crystal & space group & system & functional & remark & result \\
\hline
Cu$_7$Ni & Fm$\bar{3}$m, No. 225 & neutral missing Cu atom (VCu) (next to 12 Cu), 32-atom cell & PBEsol & - & avg. 1NN radial relaxation around the defect (+ outward, − inward) -0.031 Å; largest displacement of a host atom 0.031 Å \\
HfSiC$_2$ & P1, No. 1 & B dopant on a C site (BC) (site 6 of 8), 1 in 16 & PBEsol & - & energy of substitution 1.24 eV \\
AlGaO$_3$ & R3c, No. 161 & (11$\bar{2}$0) slab, 4.9 Å film & PET-OMAD-S (machine-learned potential) & - & surface energy σ 1.68 J m⁻² \\
MgO & - & (001) film, about 10 Å thick, with Ge for the outermost Mg & HSE06 & - & IP 5.60 eV \\
MgZnSnO4 & Imma & - & r2SCAN+D3(BJ)-ATM & doubtful & directional harmonic mean hole mass ⟨1/m$_h$*⟩⁻¹ 2.176 m_0 \\
Zr2AlRu3 & P-3m1 & - & AM05 & doubtful: it includes the strain energy of another functional's geometry & formation energy from the elements -0.66 eV per atom \\
In$_2$GaAlO$_6$ & R3, No. 146 & neutral antisite Ga on the Al sublattice (GaAl), 40-atom cell & HSE06@PBE & - & calculated largest gap near E$_F$ 3.483 eV; calculated gap between the highest occupied and lowest unoccupied levels 3.483 eV \\
CsK3P2O6F2 & Pmn21 & - & PBEsol & - & formation energy from the elements -2.46 eV per atom \\
AlGa$_3$Sb$_4$ & P$\bar{4}$3m, No. 215 & - & PET-OMat-S (machine-learned potential) & - & polycrystalline transverse sound velocity 2.465 km/s; Debye temperature (elastic) 261.5 K \\
YSc$_2$InN$_4$ & I$\bar{4}$m2, No. 119 & neutral missing Y atom (VY), 32-atom cell, from the pure elements & PET-OMat-S+D3(BJ) (machine-learned potential) & - & energy of formation 9.14 eV \\
ZnSiO$_3$ & C2/m, No. 12 & (1 0 0) slab, 11.8 Å film & LDA & - & electron affinity 5.22 eV \\
CdZnSeTe & R3m, No. 160 & (11$\bar{2}$0) slab, 6.6 Å film & Stillinger-Weber (force field) & - & surface energy σ 0.75 J m⁻² \\
MgCd$_2$ZnSe$_4$ & I$\bar{4}$, No. 82 & Al dopant on a Mg site (AlMg), 1 in 4 & PET-OMAD-S+D3(BJ) (machine-learned potential) & - & energy of substitution 1.03 eV \\
LiSiNO & Pca21 & (100) surface, 10.4 Å film & WC & doubtful: it includes the strain energy of another functional's geometry & surface energy σ 1.82 J m⁻² \\
GaP & - & (110) film, about 12 Å thick & PBEsol & - & calculated band-gap energy 1.13 eV \\
TiSi$_3$C$_4$ & P3m1, No. 156 & (11$\bar{2}$0) slab, 7.8 Å film & HSE06 & - & calculated min. direct gap 1.530 eV \\
CdMgAl$_4$O$_8$ & F$\bar{4}$3m, No. 216 & - & SevenNet-0 (machine-learned potential) & - & ν$_{VRH}$ 0.330; isotropic aggregate V$_P$ 7.878 km/s; polycrystalline transverse sound velocity 3.966 km/s; Debye temperature (elastic) 608.4 K \\
Pt2GeCO2 & Pc & - & PBEsol & - & V/N 12.6 Å^3/atom \\
Ni$_3$Sn$_3$Bi & Cm, No. 8 & (0 1 0) slab, 4.1 Å film & r2SCAN+rVV10 & - & electronic density of states near the Fermi level (within about 0.2 eV) 0.656 states/eV per atom \\
half-Heusler ScPtSb & - & neutral missing Sc atom (VSc), 24-atom cell, from the pure elements & PBE & doubtful & energy of formation 3.67 eV \\
HgAs$_2$O$_6$ & P$\bar{3}$1m, No. 162 & (11$\bar{2}$0) slab, 7.4 Å film & PBE & - & surface energy σ 0.43 J m⁻² \\
Mg$_5$S$_4$Se & R3m, No. 160 & (11$\bar{2}$0) slab, 8.1 Å film & PBEsol & - & surface energy σ 0.59 J m⁻² \\
InGaNAs & R3m, No. 160 & - & r2SCAN & - & electronic density of states near the Fermi level (within about 0.2 eV) 0.223 states/eV per atom \\
B1 ZnO & - & (0 0 1) slab, 12.8 Å film & PBEsol & - & average nearest-neighbor distance 2.125 Å; vertical distance between the film's topmost and bottommost nuclei 10.72 Å; min. internuclear distance 2.106 Å \\
Li$_2$TaNbO$_6$ & C2, No. 5 & - & PBEsol & doubtful & directional harmonic mean hole mass ⟨1/m$_h$*⟩⁻¹ 1.488 m_0 \\
RhPt & R$\bar{3}$m, No. 166 & neutral missing Rh atom (VRh), 32-atom cell & r2SCAN & - & electronic density of states near the Fermi level (within about 0.4 eV) 1.510 states/eV per atom \\
orthorhombic NiGe & Pnma, No. 62 & (1 0 0) slab, 8.1 Å film & r2SCAN & doubtful: it includes the strain energy of another functional's geometry & surface energy σ 1.96 J m⁻² \\
Pt$_8$SiGe$_3$ & P4/mmm, No. 123 & - & PET-OMAD-S (machine-learned potential) & doubtful & ΔE$_{mix}$ vs. I4/mmm Pt$_2$Si and I4/mmm Pt$_2$Ge 3.777 meV per atom \\
LaCu2Si2 & I4/mmm & - & PBEsol & - & electronic density of states near the Fermi level (within about 0.4 eV) 0.274 states/eV per atom \\
VSnS$_4$ & C2/m, No. 12 & sheet, 1 layer & r2SCAN+D3(BJ) & - & electronic density of states near the Fermi level (within about 0.2 eV) 0.201 states/eV per atom; spin polarization P close to the Fermi level 93.38 %; highest spin magnetic moment among all atomic sites 1.062 μ_B \\
NaCrSe$_2$ & R$\bar{3}$m, No. 166 & (11$\bar{2}$0) slab, 7.4 Å film & PBEsol & - & highest spin magnetic moment among all atomic sites 2.806 μ_B \\
beta-Ge$_3$N$_4$ & P6$_3$/m, No. 176 & neutral Ge self-interstitial (Ge$_{i}$), 28-atom cell, Ge-rich & LDA & doubtful & energy of formation 4.92 eV \\